Computed values

r2SCAN+rVV10 predicts that polar orthorhombic (Pca21) HfO2 with Mg on 3.12% of the cation sites and compensating vacancies on 1.56% of the O sites ((111) film at +2% biaxial strain, one quasi-random Hf31MgO63 cell) has a theoretical density of 10.055 g cm⁻³ and an effective polar vibrational mode frequency of 285 cm⁻¹.